Calculated properties

When an Al interstitial (Al_i) in Al3Os2 (space group I4/mmm) is calculated with PBEsol + transition-state theory with r2SCAN vibrations (remark: the same calculation in r2SCAN missed its lab check on diffusion in compounds; a lower path may exist; uses lower magnetic states in which it wasn't relaxed), the log₁₀ of the defect's own diffusivity parallel to c (cm²/s, not multiplied by defect concentration) at 300 °C is -19.0. We ran optB88-vdW//rev-vdW-DF2 on O atom transfer from adsorbed MoOBr3 to the Si-terminated Mo3Si(110) surface, leaving MoBr3* (remark: the same calculation in rev-vdW-DF2 missed its lab check) and found that its forward barrier E_a,fwd, referenced to the adsorbed reactant is 0.84 eV.